Computed values

With r2SCAN+rVV10//rev-vdW-DF2, we obtain for the reaction Ir(cod)(Cp)* → Ir(Cp)* + cod* on Ir(211) precovered with 7.7 CO per nm² (1.82 nm² cell, cod: 1,5-cyclooctadiene) (remark: the same calculation in rev-vdW-DF2 missed its lab check on clean surfaces' barriers; the barrier may be too high, as the path starts above the reactants' lowest state; the clean surface was searched harder than the layer; no saddle was found on the path; it binds differently on the clean surface; the clean surface's value is doubtful) an energy of the proposed path's top less that on the clean surface, both relative to the gas of 3.48 eV.
With rev-vdW-DF2, we obtain for Mo((CH3)3CN)2Cl2* -> Mo((CH3)3CN)2Cl* + Cl* on Mo(110) with 24.0×10¹⁴ B cm⁻² preadsorbed (A = 1.75 nm²) (remark: this method missed its lab check on clean surfaces' barriers; the barrier may be far too high, as the path may not begin at the reactant's lowest pose; the search may have missed a lower arrangement of the layer; no saddle was found on the path; the clean surface's value is doubtful) an energy of the proposed path's top less that on the clean surface, both relative to the gas of 2.92 eV.